First-principles data

triclinic C4H12P10S8 [P-1, #2], external pressure of 2 GPa by rVV10 → maximum first-shell bond length around phosphorus 2.221 Å, relative volume change -10.10 %
triclinic ScPS4 [P-1, #2], (001) in-plane biaxial strain of -1.5% by r2SCAN+D3(BJ) → maximum first-shell bond length around phosphorus 2.052 Å, lattice strain perpendicular to the (001) planes 1.121 %
monoclinic MoPO5 [C2/c, #15], external pressure of 2 GPa by DFT (r2SCAN) → maximum first-shell bond length around phosphorus 1.533 Å, relative volume change -3.678 %
orthorhombic Sc2PSe [Pmmn, #59], (001) in-plane biaxial strain of +0.75% by DFT (r2SCAN) → maximum first-shell bond length around phosphorus 2.705 Å, lattice strain perpendicular to the (001) planes -0.464 %
orthorhombic Ag3PS4 [Pmn21, #31] by hybrid DFT (HSE06) → maximum first-shell bond length around phosphorus 2.057 Å
orthorhombic LiMoPO [Pmma, #51], (100) in-plane biaxial strain of +1.2% by DFT (r2SCAN) → maximum first-shell bond length around phosphorus 2.625 Å, lattice strain perpendicular to the (100) planes -0.536 %
monoclinic In2Al4PSb5 [Cm, #8], (001) in-plane biaxial strain of -1.2% by hybrid DFT (HSE06) → maximum first-shell bond length around phosphorus 2.594 Å, lattice strain perpendicular to the (001) planes 0.667 %
orthorhombic MoP2 [Cmc21, #36], +0.75% axial strain in the [100] direction by DFT (r2SCAN) → maximum first-shell bond length around phosphorus 2.159 Å, mean lateral strain ε_lat -0.162 %
triclinic C4H8N3O4P [P1, #1], external pressure of 4.5 GPa by HSE06+D3 → maximum first-shell bond length around phosphorus 1.557 Å, relative volume change -15.67 %
monoclinic Ga2Al6P6BiSb [Cm, #8], external pressure of 0.5 GPa by DFT (r2SCAN) → maximum first-shell bond length around phosphorus 2.416 Å, relative volume change -0.649 %
monoclinic InGa2AlP2N2 [P2, #3], +1% axial strain in the [010] direction by DFT (r2SCAN) → maximum first-shell bond length around phosphorus 2.433 Å, mean lateral strain ε_lat -0.337 %
orthorhombic InAlPAs [Pmm2, #25] by DFT (PBEsol) → maximum first-shell bond length around phosphorus 2.544 Å
orthorhombic ZnSnAsP [I212121, #24], +3.6% axial strain in the [100] direction by hybrid DFT (HSE06) → maximum first-shell bond length around phosphorus 2.542 Å, mean lateral strain ε_lat -1.136 %
monoclinic Sb2PTe3 [Cm, #8], -0.5% axial strain in the [001] direction by r2SCAN+D3(BJ) → maximum first-shell bond length around phosphorus 3.120 Å, mean lateral strain ε_lat 0.177 %
monoclinic BaHfAsPO8 [Cm, #8], (100) in-plane biaxial strain of +2.4% by hybrid DFT (HSE06) → maximum first-shell bond length around phosphorus 1.553 Å, lattice strain perpendicular to the (100) planes -1.680 %
C10H10F6IN2P [C2/m], -1% biaxial strain in the (100) plane by r2SCAN+D3(BJ) → maximum first-shell bond length around phosphorus 1.619 Å
orthorhombic Y5PAs4 [Immm, #71], (001) in-plane biaxial strain of +0.8% by DFT (r2SCAN) → maximum first-shell bond length around phosphorus 2.922 Å, lattice strain perpendicular to the (001) planes -0.462 %